Simulation summary

Formula	Space group	Case	Functional	Remark	Result
amorphous oxide of Ga and Zn in the atomic ratio 1:5	-	H atom (neighbours Zn at 1.61 Å (which has 3 O), Ga at 1.72 Å (4 O); nearest O at 2.46 and 2.59 Å) at interstitial H (charge -1; as H on metal; nearest metals Zn at 1.6 Å, Ga at 1.7 Å, Ga at 3.1 Å, Zn at 3.2 Å and Zn at 3.4 Å)	r²SCAN	such values missed their lab check, which had only other elements; a learned potential made the glass; usually not the lowest form at this charge	quadrupole coupling C_Q of ²H 0.079 MHz; field-gradient asymmetry η 0.26
amorphous In-Zn oxide (In:Zn = 1:2)	-	O atom (bonded to 3 In; 3.82 Å from the defect) at an O vacancy with one H 4.2 Å away (charge -1; as H on metal; the missing O was bonded to 2 In and 2 Zn; the metals nearest to the vacant site are In at 1.6 Å, Zn at 2.0 Å, Zn at 2.5 Å, In at 3.1 Å and Zn at 3.3 Å)	LAK on r²SCAN geometries	such values missed their lab check; a learned potential made the glass; it may ionize in a larger cell; metals trap two of the electrons, and in HSE06 such forms are almost never as stable as charge +1; the sign means little, as η is near 1	quadrupole coupling C_Q of ¹⁷O 3.20 MHz
amorphous oxide of In and Ga in the atomic ratio 1:2	-	O atom (bonded to 1 In and 2 Ga at 1.86 to 2.13 Å), defect-free, quenched sample 8	LAK on r²SCAN geometries	such values missed their lab check; a learned potential made the glass	quadrupole coupling C_Q of ¹⁷O 5.00 MHz
amorphous Ga2O3	-	O atom (bonded to 3 Ga; 3.19 Å from the defect) (the lower in coupling of 2 such) at interstitial H (charge -1; as a hydroxyl; nearest metals Ga at 2.4 Å, Ga at 2.5 Å, Ga at 2.6 Å, Ga at 2.6 Å and Ga at 2.9 Å)	r²SCAN	such values missed their lab check; a learned potential made the glass; metals trap two of the electrons; includes a lasting rearrangement of the glass	quadrupole coupling C_Q of ¹⁷O 2.99 MHz; field-gradient asymmetry η 0.55
AlCTa2	P6_3/mmc	vanadium substitutional on aluminum	RPBE on r²SCAN geometries	-	magnetic moment of V 0 μB
amorphous In-Ga-Zn oxide (In:Ga:Zn = 5:1:6)	-	O atom (bonded to 2 In and 2 Zn; 3.67 Å from the defect) at an O vacancy holding one H (charge -1; as H on metal; the missing O was bonded to 2 In and 2 Zn; nearest metals Zn at 1.8 Å, In at 1.9 Å, In at 1.9 Å, Zn at 2.5 Å and Zn at 3.1 Å)	HSE06 on r²SCAN geometries	such values missed their lab check; a learned potential made the glass; the structure isn't a minimum in HSE06; metals trap two of the electrons, and in HSE06 such forms are almost never as stable as charge +1	quadrupole coupling C_Q of ¹⁷O 3.11 MHz
NNb	Fm-3m	under a constant hydrostatic tension of 2 GPa, in tension along [111], other stresses relaxed, stress and strain counted from the hydrostatic state	r²SCAN	in r2SCAN the structure is unstable, or nearly so, even before it's strained	volume change (at 60% tensile strain) 32.1 %
amorphous oxide of Ga and Zn in the atomic ratio 1:2	-	Zn atom (bonded to 4 O at 1.93 to 2.02 Å), defect-free, quenched sample 3	r²SCAN with semicore states	such values missed their lab check; a learned potential made the glass	quadrupole coupling C_Q of ⁶⁷Zn 26.2 MHz
rutile O2Sn	-	calcium substitutional on tin (Ca_Sn), charge +1, spin 3/2, about Cs symmetry, nucleus: Sn with 6 O at 1.99 to 2.15 Å, 2.15 Å from the atom with the most spin	r²SCAN on HSE06 geometries	the ground state is unsure	net spin on the atom (in its Voronoi cell) -0.008 electrons
zinc-blende SeZn	F-43m	titanium substitutional on zinc (Ti_Zn), charge +2, atom: Zn with 4 Se at 2.42 to 2.58 Å, 4.1 Å from the defect	PBEsol ΔSCF on r²SCAN geometries	such values missed their lab check, which had only other elements	core-level Zn 2p binding-energy shift (relative to the perfect crystal) 0.68 eV
Ga at the Σ17 (410)[001] symmetric tilt grain boundary in fcc Cu	-	substituting for Cu 1.1 Å from the boundary plane, one solute atom per 0.79 nm²	r²SCAN	this method missed its lab check	segregation energy from a substitutional site in bulk Cu (negative if bound) -0.17 eV
(110)Si/SiO2 structure	-	O atom (bonded to 1 Si at 1.61 Å and 1 As at 1.77 Å with an angle of 150°; bonded to the added As; 1.9 Å into the amorphous SiO2 from the interface) at a Si dangling bond (backed by two O and one Si) with As in place of the Si (charge 0; 1.5 Å into the amorphous SiO2 from the interface) in a stack	PBEsol ΔSCF on HSE06 geometries	atoms' shifts narrowly missed their lab check; one small model of the interface	core-level O 1s binding-energy shift (relative to the same atom without the defect) -0.55 eV; initial-state part of the O 1s shift (relative to the same atom without the defect) 0.03 eV; final-state (screening) part of the O 1s shift (relative to the same atom without the defect) -0.58 eV
*CH2N → *HCN + *H on the Co/Si-terminated CoSi2(110) facet	-	-	rev-vdW-DF2	not checked against measurements	reaction energy (each species adsorbed separately) 0.41 eV
SiHCl3* dissociation to SiHCl2* and Cl* on N(CH3)2-precovered (3.7 nm⁻²), Si-terminated C54-TiSi2(111)	-	1.36 nm² cell	harmonic transition-state theory on RPBE//rev-vdW-DF2	the barrier may be too high, as the path starts above the reactants' lowest state; the surface itself rearranges; only an estimate, as no saddle converged; the reactant is unbound in this method, so this means little	log10 of the forward rate constant in s⁻¹ (200 °C) -14.3; log10 of the forward rate constant in s⁻¹ (300 °C) -9.8; log10 of the forward rate constant in s⁻¹ (400 °C) -6.7
clean Rh(111)	-	band of the antisymmetric deformation of CH3 bonded to Al and Rh (the lower in wavenumber of 2 such; one mode per cell) at the reacting site before the step Cl* + AlMe2* → AlMe2Cl (earlier: AlMe2Cl monomer dissociates at its bond to Cl), 1.0 nm² cell	GGA-PBEsol	such values missed their lab check in r2SCAN+rVV10	harmonic wavenumber 1328 cm-1
the aqueous cleavage of the Ge-O bond of Ge(SiH3)3-OH (a cluster model of SiGe) by water	-	3 further explicit waters, in pure water, direct path with no adduct	ωB97M-V/SMD//B3LYP-D4	this method missed its lab check; the change with temperature is unreliable	Gibbs energy barrier at 80 °C (largest rise from the reactants or any minimum reached first) 116.8 kJ/mol; log10 of the Eyring rate per bond in s⁻¹ (80 °C, in pure water) -4.4; Gibbs energy barrier at 160 °C (largest rise from the reactants or any minimum reached first) 130.7 kJ/mol; log10 of the Eyring rate per bond in s⁻¹ (160 °C, in pure water) -2.8
wurtzite GaN co-doped with Ca (12.5% of cation sites) and Ge (12.5% of cation sites)	-	stress-free, one quasi-random Ga36Ca6Ge6N48 cell, uniform polarization reversal through the layered hexagonal structure	r²SCAN	not checked against measurements	switching barrier 408.0 meV per formula unit; energy of the reversed state relative to the start, with the dopants left in place -3.0 meV per formula unit; spontaneous polarization (half the charge switched along c) 127.0 μC/cm²
Mo3Si	Pm-3n	V_Si–Ar complex	r²SCAN	not checked against measurements; the small cell strains the interstitial, raising its energy	log10 of the vacancies per host atom needed to trap half of the Ar (100 °C) -92.6; log10 of the vacancies per host atom needed to trap half of the Ar (400 °C) -51.9; log10 of the vacancies per host atom needed to trap half of the Ar (800 °C) -33.1
IrF6 on the Al/Ir-terminated (110) surface of IrAl at an initial F coverage of 9.8 atoms nm⁻²	-	1.02 nm² cell	rev-vdW-DF2	the surface itself rearranges; an adsorbed state may be short-lived; it may split as it lands; the layer has a lower arrangement that the search missed; the search may have missed a lower arrangement of the layer; may include a further rebuilding of the surface	shortest bond from adsorbate Ir to surface Al 2.99 Å; shortest bond from adsorbate Ir to surface Ir 3.02 Å; shortest bond from adsorbate F to surface Al 1.75 Å; longest Ir-F bond length within the adsorbate 2.27 Å
AlRh	Pm-3m	migration of the iodine interstitial, under 1 bar each of HI and H2, as if the solution stayed dilute and no compound formed	PBEsol + harmonic transition-state theory on rescaled r²SCAN geometries and vibrations	not checked against measurements; the small cell strains the interstitial, raising its energy; the small cell strains the saddle, raising its energy	log10 of the permeability in atoms/(m s) (100 °C) -150.4; log10 of the permeability in atoms/(m s) (400 °C) -75.9; log10 of the permeability in atoms/(m s) (800 °C) -41.3
gas-phase dissociative electron attachment e⁻ + BMe2(StBu) → BMe2⁻ + StBu	-	-	CCSD(T)//ωB97X-D3(BJ)	not checked against measurements	thermochemical threshold energy at 0 K 4.37 eV
a-InGaZnO4 (cooling rate 3 K/ps)	-	Ga atom (bonded to 4 O at 1.84 to 1.87 Å), defect-free, quenched sample 6	LAK on r²SCAN geometries	such values missed their lab check; a learned potential made the glass	quadrupole coupling C_Q of ⁷¹Ga 10.9 MHz
a-TiO2	-	reaction Ti-O + HBr → Ti-Br + H-O of one molecule with one Ti-O bond, at one 1.77 Å bond picked as typical, with the attacked Ti bonded to 6 O, and the leaving O to 2 Ti at an angle of 155° to the bond	r²SCAN+rVV10	a learned potential made the glass; other bonds change too; the molecule splits at another bond first; the attacked bond doesn't fully break	zero-point correction to the reaction energy (from the free gas and the empty glass) 0.19 eV
α-Al2O3	-	lanthanum substitutional on aluminum neighboring a fluorine substitutional on oxygen (La_Al–F_O), charge +1, atom: O with 3 Al at 1.84 to 1.92 Å and 1 La at 2.47 Å, 2.5 Å from the defect	r²SCAN	-	Bader charge of O (ground state) -1.62 e; change in the Bader charge of O (from the perfect crystal) 0.05 e